Q: What does r²SCAN give for Ag diffusion along the Σ17 (410)[001] symmetric tilt grain boundary in fcc Cu (remark: this method missed its lab check; may depend on the cell's width)?
A: The migration barrier of the Ag interstitial or interstitialcy (along [001]) is 1.06 eV and the migration barrier of the Ag interstitial or interstitialcy (along [1-40]) is 2.00 eV.